Q: What does r²SCAN ΔSCF give for Ti on Ga's site next to interstitial O in β-Ga2O3 [C2/m] (charge +1, on the Ga site with 6 O at 1.94 to 2.07 Å and the O site with 3 Ga at 1.84 to 1.94 Å, atom: Ti with 7 O at 1.90 to 2.14 Å, part of the defect) (remark: such values missed their lab check, which had only other elements; less sure, as charge may have moved towards the hole)?
A: The Ti 2p BE shift referenced to the titanium-on-gallium defect with charge +1 is -0.08 eV and the final-state contribution to the Ti 2p core-level shift relative to Ti on the Ga site in charge state +1 is -0.14 eV.

Q: What does RPBE give for Ta cluster with 6 atoms on Rh(111) (lowest form found, unreacted with the surface) (remark: the same calculation in r2SCAN+rVV10 missed its lab check; a larger cell may hold a lower, longer shape)?
A: The E_b/n relative to isolated adatoms (positive = attractive) is -0.20 eV, the reaction energy for cluster(N) → cluster(N−1) + isolated adatom, all adsorbed is -0.03 eV, the energy per metal atom referenced to the bulk phase of the metal is 0.41 eV, the binding energy per atom relative to free atoms (positive = bound) is 7.06 eV, the reaction energy for dissociation into adsorbed fragments of 4 and 2 atoms is 0.21 eV and the reaction energy for dissociation into adsorbed fragments of 3 and 3 atoms is 0.49 eV.

Task: estimate the DFT-PBEsol result for the band of the Si-O stretch of OH bonded to Si (the lower in wavenumber of 2 such; one mode per cell) at the reacting site before the step O-H* + O-SiH3* → (O)2SiH2* + H2 (earlier: SiH3(NiPr2) binds at O-H and loses NiPr2 as HNiPr2) on amorphous SiO2 with 4.1 OH per nm² (1.5 nm² cell) (remark: such values missed their lab check in r2SCAN+rVV10; one small patch, and a learned potential made the glass).
Answer: band position (harmonic approximation) 908 cm^-1

Task: estimate the PBEsol ΔSCF on HSE06 geometries result for a Zn atom (bonded to 3 O at 1.84 to 1.99 Å; 4.0 Å from the defect's centre; 0.4 Å into the amorphous InGaZnO4 from the interface) at N on O's site with added H (charge +5; spin moment 1 μB; 3.7 Å into the amorphous InGaZnO4 from the interface) in a stack of all-amorphous Al2O3-on-InGaZnO4 stack (remark: atoms' shifts narrowly missed their lab check; one small model of the interface; includes a wider rearrangement of the stack; an unsure alignment; atoms move off their sites).
Answer: initial-state Zn 2p CLS vs. the mean line of the defect-free a-InGaZnO4 interior 1.62 eV and Zn 2p final-state shift, referenced to the mean peak position in the interior of the pristine amorphous InGaZnO4 -0.07 eV

Q: What does DFT (r2SCAN) give for the La_Hf–Zr_Hf pair in monoclinic hafnium oxide (charge -1)?
A: The Bader partial charge q on one oxygen atom lying 4.2 Å from the defect center is -1.35 e and the Bader partial charge q on one oxygen atom lying 4.3 Å from the defect center is -1.34 e.

Task: estimate the DFT (r2SCAN) result for Ni solute atom at a CSL interface of Mo(110) and Ti(0001) (one solute atom per 1.05 nm², matched at 15:14 surface cells, rotated by 0.4°, Ti strained by 1.4% and -0.6%) (remark: this method missed its lab check; an idealized interface, with no sites tried inside the Ti; the partner has distorted; may depend strongly on the coverage; the host has moments that may be an artifact).
Answer: ΔW_sep per solute atom (Rice-Wang), solute on the Mo fracture surface, negative for embrittlement 1.18 eV and change in work of separation per area for cleavage that leaves the solute on molybdenum 0.18 J m⁻²

Q: What does DFT (r2SCAN) give for an O atom (bonded to 3 In; 2.91 Å from the defect) at interstitial H (charge +1; as a hydroxyl; nearest metals In at 2.6 Å, In at 2.7 Å, In at 2.7 Å, In at 2.9 Å and In at 2.9 Å) in amorphous In2O3 (remark: such values missed their lab check; a learned potential made the glass)?
A: The nuclear quadrupole coupling constant C_Q of ¹⁷O is 2.63 MHz and the EFG asymmetry parameter η is 0.49.

Q: What does DFT (r2SCAN) give for an In atom (bonded to 5 O; 3.80 Å from the defect) at an O vacancy (charge +2; the missing O was bonded to 2 In and 2 Ga; nearest metals Ga at 2.3 Å, In at 2.4 Å, Ga at 2.4 Å, In at 2.4 Å and Ga at 3.3 Å) in non-crystalline In-Ga oxide of metal composition In:Ga = 1:2 (remark: such values missed their lab check, which had only other elements; a learned potential made the glass)?
A: The ¹¹⁵In NMR quadrupolar coupling parameter C_Q is -78 MHz and the EFG asymmetry parameter η is 0.61.

Q: What does r²SCAN on HSE06 geometries give for the Cl_O–Sc_Zr pair in monoclinic zirconia (charge -1, spin 1/2, on the O site with 3 Zr at a mean 2.09 Å, about C1 symmetry, nucleus: Zr with 6 O at 2.11 to 2.28 Å and 1 Cl at 2.44 Å, with the most spin)?
A: The site spin magnetisation (Voronoi-cell integration) is 0.335 electrons.

Task: estimate the r²SCAN+rVV10//rev-vdW-DF2 result for CCC adsorbed on Al-terminated D023-ZrAl3(110) (remark: the same calculation in rev-vdW-DF2 missed its lab check).
Answer: energy of formation from CH4(g) and H2(g) 4.78 eV

Task: estimate the DFT (r2SCAN) result for an O atom (bonded to 1 In, 1 Ga and 2 Zn at 1.89 to 2.36 Å) in a-InGaZnO (In:Ga:Zn = 1:3:6) (defect-free, quenched sample 6) (remark: such values missed their lab check; a learned potential made the glass).
Answer: nuclear quadrupole coupling constant C_Q of ¹⁷O 3.42 MHz and EFG asymmetry parameter η 0.64

Task: estimate the PBE0-D3(BJ) on r²SCAN+rVV10 geometries result for the reaction Si-O + HBr → Si-Br + H-O of one molecule with one Si-O bond in H-free a-SiO_xC_y with 9 at.% C (cell composition Si42C10O64) (at one 1.65 Å bond picked for a low transition state, with the attacked Si bonded to 3 O and 1 C, and the leaving O to 2 Si at an angle of 92° to the bond) (remark: not checked against measurements; the glass is a bond-switching model).
Answer: energy of the pre-reaction complex relative to the gas-phase molecule and the bare glass -0.56 eV

Task: estimate the LAK on r²SCAN geometries result for In2O3 (Ia-3) with Nb on 1.56% of the In sites (4.8×10²⁰ cm⁻³) (periodic array of neutral dopants, site beside 6 O, at the undoped r2SCAN lattice, site symmetry 2, no spin-orbit coupling) (remark: not checked against measurements).
Answer: band velocity renormalization v/v_undoped at the Fermi surface (corrected for Brillouin-zone folding) 0.98, Bloch character of the unfolded band at the Fermi energy 97 %, Nb character of the band at the Fermi surface 0.8 % and pre-doping band weight on the replaced atom at E_F 0.9 %

Task: estimate the DLPNO-CCSD(T)/CBS//B3LYP-D4 plus ωB97M-V/SMD solvation with no outer waters result for the formation of [Zr(C4H4O5)(OH)2(H2O)2] from [Zr(OH)4(H2O)2] and C4H6O5 in aqueous solution with release of 2 H2O (ligand, in any protonation state: L-malate) (remark: not checked against measurements, and ωB97M-V/SMD's mean absolute error on binding constants is 9.3 log units).
Answer: log K_eq at 25 °C 10.6

Q: What does PBEsol ΔSCF on HSE06 geometries give for a Ge atom (bonded to 3 Si at 2.40 to 2.67 Å and 1 Ge at 2.52 Å; 2.1 Å from the defect's centre; 6.0 Å into the Si0.5Ge0.5 from the interface) at a Ge vacancy (charge -2; 4.9 Å into the Si0.5Ge0.5 from the interface) in a stack of fully strained Si0.5Ge0.5 on Si(001) (remark: atoms' shifts narrowly missed their lab check; one small model of the interface)?
A: The E_B(Ge 2p) − ⟨E_B⟩(Ge 2p inside defect-free Si0.5Ge0.5) is -0.78 eV, the Ge 2p binding energy shift due to initial-state effects, relative to the line averaged over the Si0.5Ge0.5 interior before the defect is introduced is -0.65 eV and the screening contribution to the Ge 2p core-level shift, referenced to the average inside the Si0.5Ge0.5 without the defect is -0.13 eV.

Q: What does binary-encounter-Bethe (BEB) theory on G0W0 levels//ωB97X-D3(BJ) give for gaseous Zn(SiCl3)Cl (name: chloro(trichlorosilyl)zinc) (remark: not checked against measurements)?
A: The electron collisional ionisation rate coefficient in a Maxwellian plasma with kT_e = 2 eV is 3.3e-16 m³/s, the electron collisional ionisation rate coefficient in a Maxwellian plasma with kT_e = 3 eV is 3.3e-15 m³/s, the electron collisional ionisation rate coefficient in a Maxwellian plasma with kT_e = 5 eV is 2.4e-14 m³/s and the electron collisional ionisation rate coefficient in a Maxwellian plasma with kT_e = 10 eV is 1.3e-13 m³/s.